| Compound | Symmetry | Case | Theory | Remark | Result |
|---|---|---|---|---|---|
| Hf₃Co₂Ti₂Si₅ | Pmm2, orthorhombic | - | r²SCAN | - | electronic density of states near the Fermi level (within about 0.4 eV) 0.625 states/eV per atom |
| SnFBr | P2₁/m, monoclinic | - | rVV10 | doubtful | directionally averaged hole effective mass (harmonic mean) 0.484 mₑ |
| BaGeAs₂O₈ | C2/m, monoclinic | (001)-plane biaxial strain: +0.8% | HSE06 | - | theoretical bandgap 4.9 eV |
| Sc₄AsS₄ | C2/m, monoclinic | +4.5% [100] uniaxial strain | r²SCAN | - | cell parameter a 13.00 Å; b 3.688 Å; c lattice constant 9.218 Å; calculated density 3.373 g/cm3; mean nearest-neighbour distance 2.592 Å; shortest Sc nearest-neighbour distance 2.536 Å |